[r2SCAN] rocksalt zirconium nitride: electrical resistivity of a square nanowire 8 nm wide at 300 K (r2SCAN) = 20.6 μΩ·cm
[r2SCAN] PtLaSi₂ [Cmcm, no. 63]: electrical resistivity of a square nanowire 8 nm wide at 300 K (r2SCAN) = 31.2 μΩ·cm